Calculated properties

Crystal	Space group	Theory	Formation enthalpy [eV per atom]
MgZn2Se3	Cc	r2SCAN	-1.05